## CuPdBiSe3 (P212121), (001) surface, 13.3 Å film
HSE06 results
calculated E_gap: 1.38 eV

## tetragonal CaCo2As2 (P4/nmm)
HSE06 results
calculated E_gap: 0.00 eV

## monoclinic Ba2SrSTeSe (Pm)
rev-vdW-DF2 results
calculated E_gap: 1.77 eV

## orthorhombic SrCa2In2Ge (Cmcm), (010) surface plane, 5.8 Å film
r2SCAN results
calculated E_gap: 0.00 eV

## tetragonal SrCa3Ag2Pd2 (P-4m2)
HSE06 results
calculated E_gap: 0.00 eV

## In3AsSb2 (C2/m), (010) surface, 8.9 Å film
HSE06 results
calculated E_gap: 0.00 eV

## tetragonal MgZn2S3 (I-4m2)
HSE06@PBE results
calculated E_gap: 3.66 eV

## orthorhombic Mg2ZnS2Se (Cmc21), (110) surface plane, 6.0 Å film
SCAN+rVV10 results
calculated E_gap: 3.46 eV

## tetragonal Ir2PdSi2 (P4/mbm), (100) surface plane, 17.5 Å film
HSEsol+SOC results
calculated E_gap: 0.00 eV

## cubic Rb2NaRhF6 (Fm-3m), (110) surface plane, 12.0 Å film
r2SCAN+D3(BJ) results
calculated E_gap: 2.01 eV

## tetragonal BaScAs (P4/nmm), (101) surface plane, 11.9 Å film
HSE06 results
calculated E_gap: 0.00 eV

## TiMn2Ga3, (100) film, about 8 Å thick ({110} on the underlying tetragonal axes), with Sn for the outermost Ga
r2SCAN results
remark: doubtful
calculated E_gap: 0.00 eV

## orthorhombic V3Ru (Cmcm), (001) surface plane, 4.2 Å film
HSE06 results
calculated E_gap: 0.00 eV

## monoclinic Hf2VS4Se2 (C2/m)
HSEsol results
remark: doubtful
calculated E_gap: 0.40 eV

## tetragonal CdHg2Te3 (I-4m2)
PBEsol results
calculated E_gap: 0.00 eV

## monoclinic Nb2Rh2AsP (P21/m)
HSE06 results
calculated E_gap: 0.00 eV